DFT results

TiGeO4 (I-4m2) / HSE06 / computed smallest direct gap 4.28 eV / computed electronic band gap Eg with SOC included 4.02 eV